Computed values

Within GGA-PBEsol, Hf₂TaB₆ (hafnium tantalum boride) (P6/mmm) is found to have a lowest zone-centre optic mode frequency (negative when imaginary) of 177.2 cm-1. La₄Ga₃ intermetallic (R3̄) was studied in GGA-PBEsol, where its lowest zone-centre optic mode frequency (negative when imaginary) equals -73.49 cm-1. Ba₅Mg intermetallic (Cmmm) was studied in GGA-PBEsol, where its lowest zone-centre optic mode frequency (negative when imaginary) equals 16.29 cm-1. Within GGA-PBEsol, Ca2PtAu (Amm2) (+2.4% uniaxial strain along [100], other dimensions held) is found to have a lowest zone-centre optic mode frequency (negative when imaginary) of 66.78 cm-1. Within PET-OMAD-S+D3(BJ) (machine-learned potential), Ca₂Al₂Se₃Te₂ (P3̄m1) is found to have a lowest zone-centre optic mode frequency (negative when imaginary) of 33.13 cm-1. SrAu₃Ga₂ intermetallic (P6/mmm) was studied in AM05, where its lowest zone-centre optic mode frequency (negative when imaginary) equals 37.66 cm-1. Within GGA-PBEsol, In₂CF₂ (P3̄m1) is found to have a lowest zone-centre optic mode frequency (negative when imaginary) of 112.1 cm-1. Within EAM (force field), Ni₂CuTi₅ intermetallic (Imm2) is found to have a lowest zone-centre optic mode frequency (negative when imaginary) of 114.5 cm-1. Rh₆Cu₃AlIn₂ intermetallic (C2/m) was studied in r²SCAN, where its lowest zone-centre optic mode frequency (negative when imaginary) equals 58.78 cm-1. Within rVV10, C₇H₁₀O₅ (P2₁) (at 1 GPa) is found to have a lowest zone-centre optic mode frequency (negative when imaginary) of 57.21 cm-1. Within GGA-PBEsol, MnCoGa (I4mm) is found to have a lowest zone-centre optic mode frequency (negative when imaginary) of 203.3 cm-1. Cr₂InC (chromium indium carbide) (R3m) was studied in GGA-PBEsol, where its lowest zone-centre optic mode frequency (negative when imaginary) equals 94.49 cm-1. Within GGA-PBEsol, CdHgZnS₃ (cadmium mercury zinc sulfide) (P3m1) is found to have a lowest zone-centre optic mode frequency (negative when imaginary) of 25.81 cm-1. AgCd₂AlSe₄ (silver cadmium aluminum selenide) (Cm) was studied in PET-OMAD-S (machine-learned potential), where its lowest zone-centre optic mode frequency (negative when imaginary) equals 23.94 cm-1. Pb₂HfZrO₆ (lead hafnium zirconium oxide) (P4/mmm) was studied in MACE-MPA-0 (machine-learned potential), where its lowest zone-centre optic mode frequency (negative when imaginary) equals -119.3 cm-1. Nb7Mn (I4/mmm) was studied in HSE06, where its lowest zone-centre optic mode frequency (negative when imaginary) equals 115.3 cm-1.